First-principles data

compound  space group  case  method  formation energy with Fermi level in mid gap [eV]
orthorhombic LaYO3  Pnma  La vacancy, in the growth that favours it most  r2SCAN with HSE06 band edges  -1.03